r2SCAN meta-GGA gives PrO (praseodymium(II) oxide) (space group Fm-3m) (remark: metallic, and in good metals electrons carry most of the heat) a K/μ of 1.97, a longitudinal elastic wave velocity (vl) of 5.52 km s⁻¹, a transverse elastic wave velocity vt of 3.04 km s⁻¹, a Debye sound velocity vD of 3.38 km s⁻¹, a characteristic Debye temperature Θ of 396 K and a theoretical minimum κL of 1.0 W/(m·K).
r2SCAN meta-GGA predicts that CoRu5Al6 (space group Immm) (remark: metallic, and in good metals electrons carry most of the heat) has a K/μ of 1.81, a longitudinal elastic wave velocity (vl) of 6.75 km s⁻¹, a transverse elastic wave velocity vt of 3.81 km s⁻¹, a Debye sound velocity vD of 4.23 km s⁻¹, a characteristic Debye temperature Θ of 536 K and a theoretical minimum κL of 1.4 W/(m·K).